First-principles data

At the r²SCAN+rVV10 level, ordered HgS0.5Se0.5 (P3m1) shows a volume of 28 Å³/atom.
According to PBE+D3, trigonal Te (P3_121) (remark: doubtful: the gap is so narrow that the bands may be crossed or inverted) has a calculated band gap of 0.1 eV. As measured, Te (P3121) has a band gap of 0.33 eV (0 K).
At the GW (G₀W₀@LDA) level, Al1 B1 N2 (P3m1) (+4.5% biaxial strain in the (0001) plane, other dimensions held) shows a calculated smallest direct gap of 5.704 eV.
According to GGA-PBE, Cu3Au-type Pt3Pb has a density of states within about 0.2 eV of the Fermi level of 0.288 states/eV per atom, a mean Fermi velocity of 2.923 10⁵ m/s, a shear modulus (Hill average) of 44.55 GPa, a Young's modulus (Hill average) of 123.1 GPa, an elastic constant C11 of 216.8 GPa and an elastic constant C12 of 150.6 GPa.
According to GGA-PBE, cubic NbC (+1.6% biaxial strain in the (001) plane) has a density of 7.535 g/cm³, a mean distance to the nearest neighbour of 2.229 Å, a shortest distance from Nb to its first shell of neighbours of 2.229 Å, a longest distance from Nb to its first shell of neighbours of 2.277 Å and a strain normal to the (001) plane of -0.549 %. Experimentally, unstrained NbC (Fm-3m) has a density of 7.8 g/cm³ (298 K).
According to GGA-PBE, Fe1 Te3 Y1 (Pm-3m) has a density of 6.379 g/cm³, a mean distance to the nearest neighbour of 2.793 Å, a lattice constant a of 5.159 Å and a mean distance from the Y site to its 12 nearest neighbours of 3.648 Å.
At the SevenNet-0 (machine-learned potential) level, ordered Mg0.5Zn2.5Sb2 (P-42m) (at 3 GPa) shows a volume of 25 Å³/atom.
According to r²SCAN, Ru1 Si2 Zr1 (Pmc2_1) has a density of states within about 0.2 eV of the Fermi level of 0.433 states/eV per atom.
According to r²SCAN+D3(BJ), B5 Ga1 N3 P3 (P3m1) (at 4.5 GPa) has a lattice constant a of 2.754 Å, a lattice constant c of 17.20 Å, a density of 3.804 g/cm³, a mean distance to the nearest neighbour of 1.729 Å, a shortest distance from B to its first shell of neighbours of 1.540 Å and a longest distance from B to its first shell of neighbours of 1.885 Å.
According to GGA-PBE, MnP-type NiSi (Pnma) (+2.4% biaxial strain in the (001) plane, other dimensions held) has a density of states within about 0.2 eV of the Fermi level of 0.286 states/eV per atom, an energy relative to the unstrained cell of 16.03 meV/atom and a mean in-plane stress, positive in tension of 8.423 GPa.
At the Stillinger-Weber (force field) level, Hg1 S1 Se1 Zn1 (R3m) (at 2 GPa) shows a lowest optical phonon at the zone centre (negative if imaginary) of 75.00 cm⁻¹.
At the PET-OMat-S (machine-learned potential) level, Co2AsSb (Cm) shows a volume of 15 Å³/atom.
According to GW (G₀W₀@PBE), Al1 As1 Ga2 Sb2 (P3m1) has a calculated band gap of 0.8 eV.
According to PET-MAD-S 1.6 (machine-learned potential), C1 N1 Zr3 (R-3) has a shear modulus (Hill average) of 104.5 GPa, a Young's modulus (Hill average) of 259.3 GPa, an elastic constant C11 of 303.0 GPa, an elastic constant C12 of 92.37 GPa, an elastic constant C13 of 99.25 GPa and an elastic constant C33 of 311.7 GPa.
At the GGA-PBEsol level, Nb1 O8 Ta2 V1 (Cmm2) (+1% biaxial strain in the (001) plane) shows a volume of 11 Å³/atom.
According to GGA-PBEsol, WCo (P-6m2) has a density of states within about 0.2 eV of the Fermi level of 1.009 states/eV per atom, a mean Fermi velocity of 3.497 10⁵ m/s, a spin polarisation near the Fermi level of -14.53 % and a largest spin moment on one atom of 0.471 μB.
According to GGA-PBE, NbZr2O6 (Immm) (-0.8% biaxial strain in the (001) plane) has a volume of 11 Å³/atom.
According to r²SCAN, B7 C1 Cr1 V1 (Pm) (+2.25% biaxial strain in the (001) plane) has a density of states within about 0.2 eV of the Fermi level of 0.134 states/eV per atom.
According to GGA-PBE, Fe1 Mn1 Ni9 Pt1 (P4mm) (+2% biaxial strain in the (110) plane) has a strain normal to the (110) plane of -1.213 %.
According to r²SCAN, Ge11Si (Cm) has a hole mass (harmonic mean over directions) of 0.069 m_e.
At the WC level, YCl3 (P63/m) (remark: doubtful: it includes the strain energy of another functional's geometry) shows an energy of formation of -2.4 eV/atom. In experiments on YCl3 (monoclinic, C2/m), the formation enthalpy is -1000 kJ/mol (298 K).
At the PBE+D3(BJ) level, Nb1 Se8 Ta1 W2 (P-6m2) (-1.5% uniaxial strain along [11-20], other dimensions held) shows a calculated band gap of 0.0 eV.
At the GGA-PBE level, Al1 C2 Ga1 Mn4 (P-6m2) shows a net moment of 0.9 μB/atom.
According to r²SCAN, CoAl2 (Cmmm) (at 15 GPa) has a volume of 11 Å³/atom.